First-principles data

With PBE0-D3(BJ)//ωB97X-D3(BJ), we obtain for the fragmentation of gaseous B(NCO)$_3$ into B(NCO)$_2$ and NCO⁻ upon electron capture (remark: not checked against measurements) a reaction threshold energy from thermochemistry at 0 K of 2.13 eV.
With B2GP-PLYP-D3(BJ)//ωB97X-D3(BJ), we obtain for the gas-phase electron–HfH$_2$F$_2$ collision process yielding the HfHF$_2$⁺ fragment ion, a neutral H atom and 2 free electrons (remark: not checked against measurements) a reaction threshold energy from thermochemistry at 0 K of 11.05 eV.
Calculations on the gas-phase electron-impact dissociative ionization e + BF(OH)$_2$ → BF(OH)⁺ + OH + 2e with B2GP-PLYP-D3(BJ)//ωB97X-D3(BJ) (remark: not checked against measurements) yield a reaction threshold energy from thermochemistry at 0 K of 13.88 eV.
Calculations on the gas-phase dissociative electron attachment e⁻ + Ta(NtBu)(NMe2)3 → Ta(NMe2)3 + NtBu⁻ with PBE0-D3(BJ)//ωB97X-D3(BJ) (remark: not checked against measurements) yield a reaction threshold energy from thermochemistry at 0 K of 5.92 eV.
Calculations on dissociative electron attachment to gas-phase SOF$_3$ yielding O⁻ and SF$_3$ with B2GP-PLYP-D3(BJ)//ωB97X-D3(BJ) (remark: not checked against measurements) yield a reaction threshold energy from thermochemistry at 0 K of 2.53 eV.
Calculations on the gas-phase electron–ZrH$_4$ collision process yielding the ZrH$_3$⁺ fragment ion, a neutral H atom and 2 free electrons with CCSD(T)//ωB97X-D3(BJ) (remark: not checked against measurements) yield a reaction threshold energy from thermochemistry at 0 K of 10.50 eV.
Calculations on the Ca(O$_2$CH) + rearranged O$_2$CH⁺ + 2e⁻ channel in the electron ionization of gas-phase Ca(O$_2$CH)$_2$ with B2GP-PLYP-D3(BJ)//ωB97X-D3(BJ) (remark: not checked against measurements) yield a reaction threshold energy from thermochemistry at 0 K of 13.26 eV.
Calculations on the gas-phase electron–RuO$_3$ collision process yielding the RuO$_2$⁺ fragment ion, a neutral O atom and 2 free electrons with PBE0-D3(BJ)//ωB97X-D3(BJ) (remark: not checked against measurements) yield a reaction threshold energy from thermochemistry at 0 K of 14.06 eV.
With r2SCAN-D4//ωB97X-D3(BJ), we obtain for the gas-phase dissociative electron attachment e⁻ + Ir(Me-amd)(C2H4) → Ir(C2H4) + Me-amd⁻ (Me-amd: N,N'-dimethylacetamidinato) (remark: not checked against measurements) a reaction threshold energy from thermochemistry at 0 K of 2.01 eV.
With PBE0-D3(BJ)//ωB97X-D3(BJ), we obtain for the gas-phase dissociative ionization e⁻ + InMe2(OiPr) → InMe2 + OiPr⁺ (rearranged) + 2 e⁻ (remark: not checked against measurements) a reaction threshold energy from thermochemistry at 0 K of 8.92 eV.
With B2GP-PLYP-D3(BJ)//ωB97X-D3(BJ), we obtain for the gas-phase dissociative ionization e⁻ + InHEt → InH⁺ + C2H5 + 2 e⁻ (remark: not checked against measurements) a reaction threshold energy from thermochemistry at 0 K of 8.82 eV.
With CCSD(T)//ωB97X-D3(BJ), we obtain for the fragmentation of gaseous TiCl$_2$(OH)$_2$ into TiCl$_2$(OH) and OH⁻ upon electron capture (remark: not checked against measurements; some of this molecule's thresholds have a large triples correction) a reaction threshold energy from thermochemistry at 0 K of 2.73 eV.